{"compound": "bixbyite indium oxide", "system": "substitutional beryllium impurity at the indium site, charge 0, spin 1/2, on the In site with 6 O at a mean 2.19 Å, about C1 symmetry, nucleus: In with 6 O at 2.18 to 2.20 Å, 3.7 Å from the atom with the most spin", "method": "hybrid DFT (HSE06)", "remark": "a lower, rearranged state exists; the isotropic part lacks core polarization", "¹¹⁵In isotropic hyperfine constant [MHz]": -13.4, "¹¹⁵In anisotropic HF coupling A_aniso (A∥ = A_iso + 2A_aniso) [MHz]": -0.39}